{"formula": "Ba3Ge", "sg": "No. 62", "xc": "a learned potential, on a structure that the potential relaxed and DFT didn't", "volume by a learned potential, on a structure that it relaxed and DFT didn't [Å³ per atom]": 45.13, "formation energy by a learned potential, on a structure that it relaxed and DFT didn't [eV per atom]": -0.370, "energy above rivals by a learned potential, on a structure that it relaxed and DFT didn't [meV per atom]": 69}
{"formula": "LuRbF4", "sg": "No. 63", "xc": "a learned potential, on a structure that the potential relaxed and DFT didn't", "volume by a learned potential, on a structure that it relaxed and DFT didn't [Å³ per atom]": 19.74, "formation energy by a learned potential, on a structure that it relaxed and DFT didn't [eV per atom]": -3.933, "energy above rivals by a learned potential, on a structure that it relaxed and DFT didn't [meV per atom]": 48}